At the HSE06 level, C12H22N2O2S2 [P-1, no. 2] shows a calculated band gap of 5.40 eV.